Computed values

Ga7BN8 (021) surface (space group #8), outermost layer N, subsurface Ga4N3, from the bulk band edges by r2SCAN => E_vac − E_VBM 5.18 eV
SnSi2O6 (space group C2/c), (110) surface, ending in O over SnO, from the bulk band edges by HSE06 => E_vac − E_VBM 8.57 eV
CuSb6O8(SO4)2 (space group P-1), (001) surface, ending in O over O and S, from the bulk band edges by r2SCAN+rVV10 => E_vac − E_VBM 7.15 eV
Sr3NiPtO6 (11-20) surface (space group #167), outermost layer 2 Sr, subsurface 2 O, from the bulk band edges by r2SCAN+U => E_vac − E_VBM 3.09 eV
La3WO7 (12-1) surface (space group #11), outermost layer half a layer of O, subsurface O and O, from the bulk band edges by r2SCAN+U => E_vac − E_VBM 3.81 eV
magnesium niobate (100) surface (space group #60), outermost layer half a layer of Mg, subsurface O, from the bulk band edges by HSE06 => E_vac − E_VBM 6.29 eV
beta-cobalt(II) sulfate (100) surface, outermost layer O, subsurface S and 3 O, from the bulk band edges by r2SCAN+U => E_vac − E_VBM 9.69 eV
Be2SeS (103) surface (space group #122), outermost layer half a layer of Be, subsurface Se, from the bulk band edges by HSE06 => E_vac − E_VBM 6.77 eV